Calculated properties

Crystal; System; Method; Remark; Result
Sc-doped wurtzite AlN (50% of cations replaced), dopants in full columns along [0001]; Al₂₄Sc₂₄N₄₈ cell at zero stress, most favorable ferroelectric switching path found without constraints in 48 formula units; r2SCAN+rVV10; -; "transition-state cell volume normalized per cation site 23.35 Å³; (c/a)_TS 1.306; calculated bandgap (at the transition state) 1.5 eV"
charge-compensated Gd/Ce co-doped polar orthorhombic Hf₀.₅Zr₀.₅O₂ (Pca2_1) with Gd on 6.25% and Ce on 3.12% of cation sites and vacancies on 1.56% of O sites; 0 GPa, one Zr₁₅Hf₁₄Gd₂CeO₆₃ quasirandom supercell, lowest of the unconstrained ferroelectric switching paths found, 32 formula units; r2SCAN+rVV10; 4f levels left out; "transition-state cell volume normalized per cation site 34.22 Å³; calculated bandgap (at the transition state) 2.2 eV"
Nb-substituted orthorhombic Pca2_1 Hf₀.₅Zr₀.₅O₂ (Nb on 12.5% of cation sites) compensated by vacancies on 3.12% of cation sites; 0 GPa, one Zr₁₄Hf₁₃Nb₄O₆₄ quasirandom supercell, lowest of the unconstrained ferroelectric switching paths found, 32 formula units; r2SCAN+rVV10; -; "transition-state cell volume normalized per cation site 33.51 Å³; calculated bandgap (at the transition state) 3.5 eV"
polar Pca2₁ phase of Hf₀.₅Zr₀.₅O₂ with 18.8 cat.% In and compensating vacancies on 4.69% of O sites; zero stress, single Hf₁₃Zr₁₃In₆O₆₁ SQS cell, homogeneous polarization switching with polar and spacer layers interchanged; r2SCAN+rVV10; "the polar phase is strongly distorted; a more distorted form of the stress-free polar phase is lower"; "transition-state cell volume normalized per cation site 34.05 Å³; calculated bandgap (at the transition state) 3.5 eV"